First-principles data

When the reaction Ru(C6H6)(chd)* → Ru(C6H6)* + chd* on Ru(0001) precovered with 7.5 NH per nm² (1.59 nm² cell, chd: 1,3-cyclohexadiene) is calculated with RPBE//rev-vdW-DF2 (remark: DFT didn't follow the whole path; the reactant is unbound in this method, so this means little), the activation barrier relative to the adsorbed reactant is 2.79 eV.

We ran rev-vdW-DF2 on the reaction MoN(CO)* → MoN* + CO* on Mo(110) (remark: this method missed its lab check; the saddle is mainly another motion than the bond's breaking; the top lies below the separated reactants or products) and found that its activation barrier relative to the adsorbed reactant is 0.52 eV.